## Sc3TaN4 (space group Pm-3m)
r²SCAN results
net magnetic moment μ: 0.0 Bohr magnetons per atom

## FeCo4Ni7 (space group P4/mmm)
r²SCAN results
net magnetic moment μ: 1.3 Bohr magnetons per atom

## GaGeTe (space group R-3m, no. 166)
r2SCAN+D4 results
net magnetic moment μ: 0.0 Bohr magnetons per atom

## AgCuIn2Se4 (space group I-4, no. 82)
r2SCAN+rVV10 results
net magnetic moment μ: 0.0 Bohr magnetons per atom

## Sc4N3 (space group R-3m)
r²SCAN results
net magnetic moment μ: 0.0 Bohr magnetons per atom

## TiNbN2 (space group P4/mmm, no. 123)
r²SCAN results
net magnetic moment μ: 0.0 Bohr magnetons per atom

## CaCd2P2 (space group P-3m1, no. 164)
r²SCAN results
net magnetic moment μ: 0.0 Bohr magnetons per atom

## Na13Cd3 (space group Amm2)
r2SCAN+rVV10 results
net magnetic moment μ: 0.0 Bohr magnetons per atom

## AcIr2In2 (space group I4/mmm, no. 139)
r2SCAN+rVV10 results
net magnetic moment μ: 0.0 Bohr magnetons per atom

## antiperovskite La3InO (space group Pm-3m, no. 221)
r2SCAN+rVV10 results
net magnetic moment μ: 0.0 Bohr magnetons per atom

## Rb3TlBe2F8 (space group P-3m1, no. 164)
r2SCAN0 results
net magnetic moment μ: 0.0 Bohr magnetons per atom

## Ra4MnTiO8 (space group Cmmm, no. 65)
r2SCAN+U results
net magnetic moment μ: 0.0 Bohr magnetons per atom

## HoRu2B2 (space group Fddd)
r²SCAN results
remark: 4f moments left out
net magnetic moment μ: 0.0 Bohr magnetons per atom

## HfSi2 (space group P6_222, no. 180)
r²SCAN results
net magnetic moment μ: 0.0 Bohr magnetons per atom

## monoclinic Cu2GeS3 (space group Cc)
r²SCAN results
net magnetic moment μ: 0.0 Bohr magnetons per atom

## zircon-type TiSiO4
HSE results
net magnetic moment μ: 0.0 Bohr magnetons per atom